{"compound": "reaction of adsorbed Al(N(CH3)2)2 with adsorbed RuCl4 to give adsorbed Al(N(CH3)2)2Cl and RuCl3 on the Al/Ru-terminated (110) surface of RuAl", "method": "rev-vdW-DF2", "Ru-Cl bond length in the transition state (breaking bond) [Å]": 2.55, "Al–Cl distance in the transition state, forming bond [Å]": 2.69, "absolute value of the transition-state imaginary frequency, frozen slab [cm⁻¹]": 30, "net Bader charge of the adsorbate at the transition state [e]": -1.25, "zero-point energy contribution to the forward activation barrier [eV]": -0.02}